| Crystal | Space group | System | Method | Remark | Result |
|---|---|---|---|---|---|
| NH2NH adsorbed on Rh(111) precovered with 1.9 acac per nm² | - | 1.57 nm² cell, acac: acetylacetonate | r2SCAN+rVV10//rev-vdW-DF2 | the same calculation in rev-vdW-DF2 missed its lab check on clean surfaces; the slab's lower magnetic state isn't used; the clean surface's cell may differ in width | E_ads − E_ads(clean surface), positive if weaker -0.04 eV |
| the aqueous cleavage of the Si-N bond of SiH(OH)2-NHSiH3 (a cluster model of silicon nitride) by HF | - | 3 further explicit waters, etchant at 1 mol/L, associative path | r2SCAN-D4/SMD//B3LYP-D4 | this method missed its lab check; the change with temperature is unreliable; ωB97M-V's Si-N barriers are far below those from measured etch rates | common logarithm of the transition-state theory (TST) rate per bond per second in 1 molar etchant at 80 °C 4.7 |
| wz-Ga₀.₇₅Sc₀.₂₅N with a cation-site Y concentration of 16.7% | - | 0 GPa, one Ga₂₈Sc₁₂Y₈N₄₈ quasirandom supercell, spatially uniform +P to −P switching through P6_3/mmc | DFT (LDA) | not checked against measurements | ferroelectric switching barrier 143.6 meV per formula unit; E_reversed − E_initial (dopants fixed in place) -3.3 meV per formula unit |
| amorphous In-Zn oxide (In:Zn = 1:2) | - | In atom (neighbours O at 2.05, 2.07, 2.08 and 2.30 Å; nearest metal Zn at 2.86 Å; 2.09 Å from the defect) at an O vacancy (charge +1; the missing O was bonded to 2 In and 1 Zn; nearest metals Zn at 1.7 Å, In at 2.1 Å, In at 2.1 Å, Zn at 2.9 Å and Zn at 3.2 Å) | LAK on r2SCAN geometries | a learned potential made the glass; this form is never the stable one in HSE06 | s-like net spin within the atom's PAW radius 0.020 electrons; n_p↑ − n_p↓ within the atomic PAW sphere 0.034 electrons; spin-up minus spin-down d occupation in the atom's PAW sphere 0.011 electrons |
| reaction AlH(EtCp)* → Al(EtCp)* + H* on Al/Ir-terminated IrAl(110) | - | - | rev-vdW-DF2 | DFT didn't follow the whole path | stretched Al-H bond length in the TS geometry (bond breaking) 1.65 Å; magnitude of the imaginary vibrational wavenumber at the saddle point, slab kept rigid 685 cm-1; net atomic Bader charges summed over the adsorbate in the transition state 0.28 e; ZPE correction to E_a,fwd -0.04 eV |
| Ge | - | substitutional Zn atom, charge state -2 | DFT-r2SCAN | - | onsite force constant Φ_ii of the zinc atom along any direction 8.7 eV/Å² |
| gas-phase ion-pair dissociation e⁻ + MoOF₄ → MoOF₃⁺ + F⁻ + e⁻ | - | - | CCSD(T)//ωB97X-D3(BJ) | not checked against measurements; some of this molecule's thresholds have a large triples correction | 0 K thermochemical threshold energy 10.14 eV |
| aqueous scission of the germanium–oxygen bond in GeCl(OH)₂-OGeH₃ (a molecular model for GeO₂) by HF in the presence of H₃O⁺ | - | microsolvated by 3 additional H2O, c(preassociated etchant) = 1 mol/L, associative path | PBE0-D3(BJ)/SMD//B3LYP-D4 | this method missed its lab check; in ωB97M-V/SMD it lies below a neighboring minimum, so is no barrier from that side | free energy of the hydrogen-transfer transition state TS2 with respect to the isolated reactants at 25 °C 19.2 kJ mol⁻¹ |
| thermal ALD of Ir on Ir(111) from Ir(CH2CHCHCH2)Cp, then O3, then H2 | - | doses: 10 Pa for 2 s then 100 Pa for 10 s then 100 Pa for 10 s, with 5 s purges | a mean-field microkinetic model on rev-vdW-DF2 (worse than guessing on published processes) | this model missed its lab check; the model has no sink for the precursor's carbon, so any that stays limits growth; no sign that the precursor is stable; the precursor may go on decomposing, so the real window may end far lower; the film may be impure | high-temperature end of the ALD window for a scan from 50 to 400 °C 375 °C |
| (0001) face of 4H-SiC, each outermost silicon atom capped by one OH, after exchanging 1.0 OH per square nanometer for chlorine | - | reaction OH(surface) + HCl(g) → Cl(surface) + H2O(g), surface area of 0.98 nm² per cell | RPA@PBEsol//r2SCAN+rVV10 | r2SCAN+rVV10 missed its lab check on metals; on the hexagonally stacked one of this polytype's two terraces; the starting surface has a lower form | mean energy of reaction for building up this coverage from zero 0.39 eV |
| ordered PbZr₀.₅Ti₀.₅O₃ | R3m, rhombohedral | N interstitial defect, at the chemical-potential limit giving the lowest formation energy, Δμ(N) = -1.03 eV (elemental reference) | r2SCAN with HSE06 band edges | a lower state may be missing; the guest may have taken a host atom's site; not checked against measurements | ΔE_f(q = -3) with the Fermi energy at the VBM 11.46 eV |
| bare TiN(100) | - | MoF6 adsorbed on a full inhibitor layer of pyridine (bound by pyridine → C5H4N* + ½ H2; 4.5 per nm²), less one molecule per cell,, 1.78 nm² cell, gas at 10 Pa | transition-state theory on r2SCAN+rVV10 | not checked against measurements; it binds more strongly between the inhibitors; its electronic state is in doubt; the adsorbed precursor is ionized, so this holds only at about one per cell; with estimated vibrations | log10 of the equilibrium fractional coverage by the intact molecule at 400 °C, ignoring reactions 0.0 |
| β-Si₃N₄ | - | N vacancy defect next to antisite Si on the N sublattice, first N site 3-coordinate by Si, mean 1.74 Å, second N site 3-coordinate by Si, mean 1.74 Å, spin-only moments 0 μB (charge 0) and 1 μB (charge -1), charge 0 in a higher-lying local minimum | HISS | one charge is never the lowest (negative U) | mass-weighted displacement ΔQ between charge states 0 and -1 2.13 amu^½ Å; maximum displacement of any atom between the q = 0 and q = -1 geometries 0.19 Å |
| a-Al₂O₃ with an OH site density of 7.2 sites/nm² | - | reaction [C6H6N]* + W(CO)6 → [C6H6N]W(CO)5* + CO at a full inhibitor layer of aniline (bound by aniline + OH* → C6H6N* + H2O; 4.5 per nm²), less one molecule per cell,, A = 1.11 nm² per cell | HSE06-D3(BJ)//r2SCAN+rVV10 | not checked against measurements; one patch of a glass that a learned potential made; the slab has a lower form | TS energy relative to separated reactants 1.39 eV; energy barrier with respect to the adsorbed state 1.99 eV; energy change of reaction from isolated reactants to adsorbed products 0.53 eV; reaction energy from the separated reactants to the separated products 0.54 eV |
| Ag on Ta's site in amorphous Ta50N32O18 | - | mean over sites | DFT-r2SCAN | not checked against measurements; a learned potential made the glass | E_sub with μ_Ag and μ_Ta set to the bulk elements 2.13 eV |
| dissociative electron capture by gaseous MoOClI to give MoClI⁻ and atomic oxygen | - | - | CCSD(T)//ωB97X-D3(BJ) | not checked against measurements; a large triples correction | 0 K thermochemical threshold energy 4.07 eV |
| amorphous InGaZnO₄ with a low mass density of 5.24 g cm⁻³ | - | Ga atom (bonded to 4 O; 3.82 Å from the defect) at interstitial H (charge +1; as a hydroxyl; nearest metals Ga at 2.4 Å, In at 2.6 Å, Zn at 3.2 Å, Zn at 3.4 Å and Ga at 3.8 Å) | LAK on r2SCAN geometries | such values missed their lab check; a learned potential made the glass; the structure isn't a minimum in HSE06 | gallium-71 quadrupolar coupling C_Q 14.1 MHz |
| sinoite (Si₂ON₂) | - | B atom occupying a N lattice site | DD-RSH-CAM | - | zero-phonon transition energy for hole capture by the q = -1 defect 4.27 eV; Franck-Condon shift d_FC for capture of a hole by a center of charge -1 0.92 eV; average phonon energy for hole capture in charge state -1 96 meV; lower limit of the Huang-Rhys parameter for hole capture at q = -1 9.6; classical barrier for nonradiative hole capture in charge state -1 3.03 eV; emission maximum assuming radiative hole capture by a center of charge -1 3.35 eV |
| GaP | - | Al atom occupying a Ga lattice site, neutral point defects, number density 1·10²⁰ cm⁻³ | r2SCAN + T-matrix and Boltzmann transport | this method missed its lab check | average phonon-defect relaxation rate 1/τ at 0.5 THz, force-constant change only 7.6e-05 ns⁻¹; average phonon-defect relaxation rate 1/τ at 1 THz, force-constant change only 0.0015 ns⁻¹; average phonon-defect relaxation rate 1/τ at 1.5 THz, force-constant change only 0.011 ns⁻¹; average phonon-defect relaxation rate 1/τ at 2 THz, force-constant change only 0.049 ns⁻¹; average phonon-defect relaxation rate 1/τ at 3 THz, force-constant change only 1.1 ns⁻¹ |
| gas-phase electron-impact dissociative ionization AsFBr₂ + e⁻ → F⁺ + AsBr₂ + 2e⁻ | - | - | CCSD(T)//ωB97X-D3(BJ) | not checked against measurements | 0 K thermochemical threshold energy 21.77 eV |
| gas-phase electron-impact dissociative ionization InCl₂(NH₂) + e⁻ → Cl⁺ + InCl(NH₂) + 2e⁻ | - | - | PBE0-D3(BJ)//ωB97X-D3(BJ) | not checked against measurements | 0 K thermochemical threshold energy 16.75 eV |
| the gas-phase dissociative ionization e⁻ + Si2Cl6 → Si(SiCl3)Cl2 + Cl⁺ + 2 e⁻ | - | - | ωB97M-V//ωB97X-D3(BJ) | not checked against measurements | 0 K thermochemical threshold energy 17.63 eV |
| pseudomorphic Zn on Fe(100) | - | - | DFT-PBEsol | the same calculation in r2SCAN+rVV10 missed its lab check on wetting; the program warned about an electronic state | energy per atom to bury the first monolayer beneath the top substrate layer 1.15 eV |
| monoclinic Hf₀.₅Zr₀.₅O₂ of space group P21/c doped with Y (6.25% of cation sites) and Ce (3.12% of cation sites), compensated by vacancies on 1.56% of O sites | - | zero stress, one Zr₁₅Hf₁₄Y₂CeO₆₃ special quasirandom structure (SQS) | DFT-r2SCAN | not checked against measurements | energy above the polar orthorhombic phase (Pca2_1) -37.5 meV per formula unit |
| single Co adatom on Co(0001) with a 3:1 Co:Ge mixed surface layer | - | - | transition-state theory on r2SCAN+rVV10 with RPBE's prefactor | not checked against measurements; the added element's arrangement is assumed; the prefactor is assumed, and may be tenfold off | single-path rate of place exchange between adatom and surface atom at 25 °C 0.022 s⁻¹; single-path rate of place exchange between adatom and surface atom at 100 °C 14 s⁻¹; single-path rate of place exchange between adatom and surface atom at 250 °C 23000 s⁻¹; single-path rate of place exchange between adatom and surface atom at 400 °C 1.4e+06 s⁻¹ |
| water-solvated [WF₄(OH)(H₂O)] complex | - | octahedral, one unpaired electron | ωB97M-V/SMD//B3LYP-D4 with no outer waters | - | W–F Wiberg bond index (min) 0.62; max. WBI(W–F) 0.69; Wiberg index W_W–OH 1.18; WBI for the W–O_water bond 0.37 |
| gaseous SiFI2⁺ | - | singlet, cation of: fluorodiiodosilyl radical | ωB97X-D3(BJ) | - | zero-point vibrational energy 0.150 eV |
| amorphous In-Ga-Zn-O (In:Ga:Zn = 1:3:2) | - | O atom (bonded to 2 In and 2 Ga; 3.96 Å from the defect) at an O vacancy (charge 0; the missing O was bonded to 2 Ga and 1 Zn; nearest metals Ga at 1.5 Å, Ga at 1.8 Å, Zn at 2.7 Å, Ga at 3.4 Å and Zn at 3.5 Å) | LAK on r2SCAN geometries | such values missed their lab check; a learned potential made the glass | electric quadrupole coupling constant C_Q of the O-17 nucleus 2.31 MHz |
| amorphous In-Ga oxide (In:Ga = 1:5) | - | In atom (bonded to 6 O; 2.75 Å from the defect) at interstitial H (charge +1; as a hydroxyl; nearest metals Ga at 2.4 Å, Ga at 2.6 Å, In at 2.7 Å, Ga at 2.9 Å and Ga at 3.6 Å) | DFT-r2SCAN | not checked against measurements; a learned potential made the glass; without the cell's charged background, about 0.2 eV higher per unit of positive charge; with the core hole its sign may differ | ΔE_B(In 1s, initial state) with respect to the pristine-film In average 0.03 eV; initial-state In 1s core-level binding energy shift relative to the same atom in the defect-free structure 0.16 eV |
| gas-phase fragmentation [Sn(SiH₃)]⁻ → [SiH₃]⁻ + Sn | - | - | ωB97M-V//ωB97X-D3(BJ) | not checked against measurements; an atom's spin-orbit lowering may be too small | energy of dissociation at 0 K 2.23 eV |
| monoclinic HfO₂ | - | Au interstitial defect, spin magnetic moments of 1 and 0 μB in charge states +2 and +1, respectively | DD-r2SCAN | one charge is never the lowest (negative U); such values missed their lab check | structural relaxation energy of the q = +2 state from the atomic positions of the q = +1 state 1.85 eV; structural relaxation energy of the q = +1 state from the atomic positions of the q = +2 state 1.78 eV |
| Si-terminated bare CoSi₂(111) surface (outermost trilayer Si-Co-Si) | - | C atom (in CHO; bonded to H and O, and to Co of the surface) of reacted HCOOH (split into OH (on Si) and CHO (on Co and Si)), adsorbate coverage of 0.91 per nm² | r2SCAN ΔSCF on r2SCAN+rVV10 geometries | its lab check passed, but had no case like this; other products may be lower | carbon 1s electron binding energy below the Fermi level after calibration against a single experimental peak 284.86 eV |